DFT results

## low-density a-InGaZnO4 model with ρ = 4.75 g·cm⁻³, O atom (bonded to 1 In and 3 Zn at 2.04 to 2.12 Å), no defects, quench #4
r2SCAN results
remark: such values missed their lab check; a learned potential made the glass
electric quadrupole coupling constant C_Q of the O-17 nucleus: 2.59 MHz
asymmetry ηQ of the quadrupole coupling tensor: 0.85